Computed values

Task: estimate the LAK on r2SCAN geometries result for an O atom (bonded to 1 In and 2 Ga; 3.05 Å from the defect) at interstitial H (charge -1; as a hydroxyl; nearest metals In at 2.6 Å, In at 2.7 Å, Ga at 2.8 Å, In at 2.8 Å and In at 3.0 Å) in a-InGaZnO4 cooled at a rate of 270 × 10¹² K/s (remark: such values missed their lab check; a learned potential made the glass; metals trap two of the electrons, and in HSE06 such forms are almost never as stable as charge +1; includes a lasting rearrangement of the glass).
Answer: quadrupole coupling C_Q of ¹⁷O 4.70 MHz

Task: estimate the ωB97M-V//ωB97X-D3(BJ) result for the gas-phase bond fission of CH2(SiH3)2 yielding SiH3CHSiH3 + H (parent molecule: 1,3-disilapropane) (remark: not checked against measurements).
Answer: bond dissociation energy at 0 K 4.20 eV

Q: What does rev-vdW-DF2 give for the band of the bend of OH bonded to Si (mixed with the Si-O stretch of OH bonded to Si; the lower in wavenumber of 2 such; one mode per cell) at the reacting site before the step O-H* + O-SiCl3* → (O)2SiCl2* + HCl (earlier: SiCl4 binds at O-H and loses Cl as HCl) on a-SiO2 (4.1 OH/nm²) (computational cell 1.5 nm² in area) (remark: such values missed their lab check in r2SCAN+rVV10; one small patch, and a learned potential made the glass)?
A: The harmonic wavenumber is 959 cm-1.

Task: estimate the PBEsol ΔSCF on r2SCAN+rVV10 geometries result for a Cl atom (in Cl2Si; bonded to Si) of reacted SiH2Cl2 (split into Cl2Si (on Ru) and 2 × H (on Ru)) on adsorbate-free Ru (0001) facet (adsorbate coverage of 0.99 per nm²) (remark: not checked against measurements; other products may be lower).
Answer: core-level Cl 2p3/2 binding-energy shift (relative to Cl bonded to Si in gaseous SiH2Cl2, after adding the adsorbate-free surface's work function) -2.41 eV

Q: What does CCSD(T)//ωB97X-D3(BJ) give for the gas-phase dissociative electron attachment e⁻ + CFBr3 → CFBr2 + Br⁻ (remark: not checked against measurements)?
A: The thermochemical threshold energy at 0 K is -0.76 eV.

Q: What does r2SCAN+rVV10 give for hexafluoroacetylacetone (enol) adsorbed on fluorinated monoclinic HfO2(001), with 7.6 bridging F per nm² (undissociated, 0.95 molecules/nm²) (remark: one of several forms of this termination; the surface is metastable, as it has a lower form; at best metastable, as a reacted form is lower in r2SCAN+rVV10)?
A: The deformation energy of the surface is 1.65 eV, the deformation energy of the adsorbate is 2.60 eV, the interaction energy of the deformed adsorbate and surface is -5.62 eV and the nonlocal dispersion term of the adsorption energy is -0.74 eV.

Task: estimate the r2SCAN + transition-state theory with r2SCAN vibrations result for V_Al-V_Ti divacancy in Al2Ti in No. 65 (a < b setting) (remark: this method missed its lab check on diffusion in compounds; a lower path may exist; uses lower magnetic states in which it wasn't relaxed).
Answer: log10 of the defect's own diffusion coefficient in cm²/s at 300 °C (along a) -15.6

Task: estimate the hybrid DFT (HSE06) result for As replacing Al in zinc-blende AlP (uncharged) (remark: from a small supercell, whose images affect the defect strongly).
Answer: on-site force constant of As (in any direction) 9.5 eV/Å²

Q: What does rev-vdW-DF2 give for the band of the symmetric Si-H stretch of SiH3 bonded to O (one mode per cell) at the reacting site after the step O-H* + SiH3(NSi2H6) → O-SiH3* + disilazane on hydroxyl-terminated α-Al2O3(0001) (15.3 μ-OH/nm²) (computational cell 1.4 nm² in area) (remark: not checked against measurements; the product may have lower forms)?
A: The infrared intensity (per cell, field normal to the surface) is 28 km/mol.

Q: What does DFT (r2SCAN) give for a free-standing 1.48 nm diameter [110] nanowire of CuAl2 in I4/mcm (102 atoms per repeat, as Al68Cu34, 300 K, current along the wire) (remark: not checked against measurements; the k-mesh may miscount a channel)?
A: The ballistic conductance (Fermi level shifted by -0.2 eV) is 8.99 G₀, the ballistic conductance (Fermi level shifted by -0.1 eV) is 9.94 G₀, the ballistic conductance (Fermi level shifted by +0.1 eV) is 10.1 G₀ and the ballistic conductance (Fermi level shifted by +0.2 eV) is 10.6 G₀.

Task: estimate the RPBE//rev-vdW-DF2 result for the cyclic fragment cyclo[CH2CH2CH2CHCHCH] on Ru/Si-terminated RuSi(110) with CsCl-type structure (remark: the same calculation in rev-vdW-DF2 missed its lab check).
Answer: formation energy (against CH4(g) and H2(g)) 6.97 eV

Q: What does RPBE on rescaled r2SCAN geometries give for WC in No. 187 (remark: not checked against measurements)?
A: The bulk ballistic conductance per area at 300 K (along [0001]) is 0.229 ×10¹⁵ S/m².